Simulation summary

r2SCAN meta-GGA predicts that triclinic C$_{4}$MoTaZr$_{2}$ [P1] has a lattice constant a of 3.216 Å, a lattice constant b of 5.566 Å and a lattice constant c of 5.575 Å.
r2SCAN meta-GGA gives Si substituting for C (next to 6 Zr) in YZr3C2S2 [P3m1] (1 in 8) a lattice constant a of 3.530 Å, a lattice constant c of 12.45 Å, a mean distance from the doped site to its 6 nearest neighbours of 2.540 Å and a change in volume per atom of 3.066 %.
r2SCAN meta-GGA predicts that a substitutional rhodium impurity at the cobalt site in C15 Co$_{2}$Ta (1 out of 16) has a lattice constant a of 6.787 Å, a mean distance from the doped site to its 6 nearest neighbours of 2.462 Å and a change in volume per atom of 1.475 %.
r2SCAN meta-GGA gives a substitutional copper impurity at the cobalt site in tetragonal CoRhW$_{2}$ [I4/mmm] (1 out of 8) a lattice constant a of 3.790 Å, a lattice constant c of 7.707 Å, a mean distance from the doped site to its 12 nearest neighbours of 2.712 Å and a change in volume per atom of 0.369 %.
r2SCAN meta-GGA gives Zn substituting for Ga in CaRh2GaGe [I4mm] (1 in 5) a lattice constant a of 4.203 Å, a lattice constant c of 10.17 Å, a mean distance from the doped site to its 5 nearest neighbours of 2.511 Å and a change in volume per atom of -0.100 %.
r2SCAN meta-GGA predicts that a substitutional bismuth impurity at the sulfur site (site 1 of 3) in monoclinic S$_{5}$Se$_{3}$Sn$_{3}$W [Cm] (1 out of 10) has a lattice constant a of 13.21 Å, a lattice constant b of 7.765 Å, a lattice constant c of 7.757 Å, a mean distance from the doped site to its 3 nearest neighbours of 2.791 Å and a change in volume per atom of 9.457 %.
r2SCAN meta-GGA predicts that a substitutional tellurium impurity at the antimony site in orthorhombic Cs$_{2}$SbTl [Imm2] (1 out of 9) has a lattice constant a of 4.664 Å, a lattice constant b of 6.370 Å, a lattice constant c of 12.26 Å, a mean distance from the doped site to its 2 nearest neighbours of 3.146 Å and a change in volume per atom of -0.789 %.
r2SCAN meta-GGA gives monoclinic magnesium pyrovanadate [C2/c] a lattice constant a of 7.507 Å, a lattice constant b of 8.292 Å and a lattice constant c of 10.12 Å.